formula & system & functional & remark & result \\
\hline
interstitial Co inside the layer in free-standing monolayer 1T-SnS2 & - & HSE & the same atoms are lower as another defect; such values missed their lab check & transition level above valence band (0/-1) 2.69 eV; transition level below conduction band (0/-1) -0.17 eV; transition level relative to the vacuum level (0/-1) -4.75 eV \\
perovskite SrTiO3 with 4 Ca for Sr in 8 formula units & one quasi-random cell, (001) film clamped to the lattice of SrMoO3, space group Pm, pseudocubic axes a ≤ b, single domain at 0 K and fixed strain & LDA & the same calculation in r2SCAN+rVV10 missed its lab check; the perovskite cell's tilts and polarity may come from its cation order; for one orientation of the dopants; the cell is polar, so this may be a frozen ferroelectric's response; omits the quantum motion that keeps real SrTiO3 non-polar & permittivity between fields of ±1 MV/cm (normal to the film) 52.2; polarization induced by 1 MV/cm (normal to the film) 4.54 μC/cm²; energy density stored at 1 MV/cm (normal to the film) 2.27 J/cm³ \\
aqueous oxidation of the Si-Si bond of Si(OSiH3)2(SiH3)-SiH3 (a cluster model of silicon under its native oxide) by HO2⁻ & 3 further explicit waters, etchant at 1 mol/L, multistep oxidation & PBE0-D3(BJ)/SMD//B3LYP-D4 & this method missed its lab check; the change with temperature is unreliable; rough, as its top isn't a saddle & log10 of the Eyring rate per bond in s⁻¹ (80 °C, 1 mol/L of etchant) 7.0 \\
tetragonal perovskite PbTiO3 & phosphorus dopant on a titanium site (PTi) & HSE & the host's gap is unsure; this method missed its lab check & transition level above valence band (+1/0) 2.69 eV; transition level below conduction band (+1/0) 0.45 eV; transition level above valence band (0/-1) 3.01 eV; transition level below conduction band (0/-1) 0.14 eV \\
pristine m-WO3(001) & ordered monolayer of the alcohol C4H10O (R-OH → RO* + H*, R = butyl, H* on a surface anion) & BEEF-vdW on rev-vdW-DF2 geometries & not checked against measurements; a small difference, which magnifies errors; at one density or more, protons moved, so the layer isn't quite the equation's product & reaction energy per added molecule (on going from 1.84 to 3.69 per nm², negative if favourable) -1.1 eV \\
gaseous Mo(C4H6)(CO)2 & name: (butadiene)dicarbonylmolybdenum & ωB97M-V//ωB97X-D3(BJ) & not checked against measurements & vertical ionization energy 7.24 eV; vertical electron affinity 1.06 eV; adiabatic electron affinity 1.33 eV; anion vertical detachment energy 1.74 eV \\
SiO2 & primary O recoil, α-quartz structure, bonded to 2 Si, 180-atom cell at 0 K, kicked along [-0.37 -0.63 1 -0.83], 23° from pointing at a bonded neighbour, on a line that passes 0.6 Å from the Si atom 1.5 Å ahead, one trajectory after a recoil of 35.7 eV & r2SCAN molecular dynamics & - & kinetic energy of the struck atom (at 27.61 fs) 1.40 eV; kinetic energy of the struck atom (at 41.57 fs) 2.32 eV; kinetic energy of the struck atom (at 61.98 fs) 2.09 eV; kinetic energy of the struck atom (at 92.8 fs) 1.19 eV; kinetic energy of the struck atom (at 140.28 fs) 0.49 eV; kinetic energy of the struck atom (at 209.81 fs) 0.29 eV \\
amorphous In-Zn mixed oxide with a molar In-to-Zn ratio of 2:1 & O atom (neighbours Zn at 2.01 Å (which has 4 O), In at 2.09 Å (3 O), In at 2.19 Å (5 O), In at 2.40 Å (6 O); 4.26 Å from the defect) at an O vacancy (charge +1; the missing O was bonded to 1 In and 3 Zn; nearest metals Zn at 1.9 Å, Zn at 2.4 Å, In at 2.4 Å, Zn at 2.5 Å and In at 3.3 Å) & HSE06 on r2SCAN geometries & a learned potential made the glass; this form is never the stable one in HSE06 & net s spin on the atom (in its PAW sphere) 0.005 electrons; net p spin on the atom (in its PAW sphere) 0.060 electrons \\
single Li atom on freestanding graphene containing a C monovacancy at 4% biaxial tension & where it lands & r2SCAN+rVV10 & this method missed its lab check & distance from the sheet's mid-plane 1.36 Å \\
gas-phase dissociation GaCl2(SMe)⁻ → GaCl2⁻ + SMe & - & ωB97M-V//ωB97X-D3(BJ) & not checked against measurements & dissociation energy at 0 K 1.62 eV \\
single Mo adatom on Mo(110), with half a layer of O in threefold hollows (2×1) & - & rev-vdW-DF2 & the same calculation in r2SCAN+rVV10 missed its lab check on metal adatoms; the adatom is metastable, as it's lower once it enters or rearranges the surface & adsorption energy from the free atom (negative if bound) -4.530 eV \\
abstraction reaction TiCl4 + H → TiCl3 + HCl in the gas phase & - & CCSD(T)//ωB97X-D3(BJ) & the same calculation in ωB97M-V missed its lab check on transition metals' reaction enthalpies & reaction enthalpy at 298 K -59.4 kJ/mol \\
Si(NH2)3-NHSiH3 (silicon nitride cluster model) + NH3 in water at the first intermediate of Si-N cleavage & 3 further explicit waters, etchant at 1 mol/L, associative path; at this point: adduct & B3LYP-D4/C-PCM & - & Si-N distance (bond to the leaving group) 1.752 Å \\
NH adsorbed on Sc/Si-terminated ScSi(010) (axes c < a < b) & - & rev-vdW-DF2 & the program warned about an electronic state & net Bader charge on the adsorbate -1.40 e; work function change on adsorption (one adsorbate per 1.16 nm²) 0.05 eV; highest harmonic wavenumber of the adsorbate 3316 cm-1 \\
the reaction Si2H6* → SiH3SiH2* + H* on Si-terminated tetragonal MoSi2(112) precovered with 12.1 O per nm² & 1.24 nm² cell & rev-vdW-DF2 & this method missed its lab check on clean surfaces' barriers; the surface itself rearranges; the layer has a lower arrangement that the search missed; may include a further rebuilding of the surface & activation barrier from the adsorbed reactant 1.16 eV; reverse activation barrier from the separately adsorbed products 1.37 eV \\
a single Ru adatom on bare β-Mo2N(001) & - & RPBE & the same calculation in r2SCAN+rVV10 missed its lab check on metal adatoms & adsorption energy from the free atom (negative if bound) -4.504 eV \\